DFT results

formula	symmetry	case	method	remark	result
SnNbS2Se2	P3m1, No. 156	-	r²SCAN+D3(BJ)	-	calculated E_gap 0.00 eV
GeSb2S4	R-3m	-	optB88-vdW	-	V/N 23.4 Å³/atom
Ni3Ru5	Im-3m, No. 229	-	WC	-	N(E) within ~0.2 eV of EF 1.313 states/eV per atom; spin polarisation near the Fermi level 20.27 %; largest on-site spin moment 0.400 μ_B
PtSnS2Se2	-	two-dimensional structure, biaxially strained in plane by -1.2%	rVV10	doubtful: it includes the strain energy of another functional's geometry	strain energy 7.482 meV/atom
InTi2C MAX phase	-	under biaxial strain of -0.75% in the (11-20) plane	DFT (PBEsol)	-	V/N 14.5 Å³/atom
PtTi3Si4	Pm, No. 6	under biaxial strain of -1.6% in the (001) plane	DFT-LDA	-	N(E) within ~0.2 eV of EF 0.614 states/eV per atom
ZnSr2TeO6	C2/m, No. 12	under biaxial strain of +0.75% in the (001) plane	PET-MAD-S 1.6+D3(BJ) (machine-learned potential)	-	strain energy 1.145 meV/atom; mean in-plane stress σ∥ (positive = tensile) 1.928 GPa
Zr3N4	I-43d, No. 220	-	DFT (PBE)	-	V/N 16.1 Å³/atom
vacancy-ordered double perovskite PtCs2Cl6	-	-	SCAN	-	electron effective mass m* 0.86 mₑ
WHfC2	P4/mmm, No. 123	-	DFT (PBE)	-	V/N 11.3 Å³/atom
rock-salt GaAs	Fm-3m	-	DFT-LDA	-	N(E) within ~0.2 eV of EF 0.552 states/eV per atom; ⟨vF⟩ 9.690 10⁵ m/s
Cd2MgSTe2	Imm2, No. 44	-	DFT (PBE)	doubtful	low-frequency dielectric constant 10.7